- substitutionally doped TiO2 (α-PbO2 prototype, 8 formula units) with Er occupying 1 of the Ti sites and F occupying 1 of the O sites, lowest-energy configuration found, zero stress, space group P1: r2SCAN+rVV10 (remark: not checked against measurements; the α-PbO2-type cell's phonons weren't tested) average Ti bond length 1.936 Å, ECN of Ti 5.3, average Er bond length 2.174 Å, ECN of Er 5.8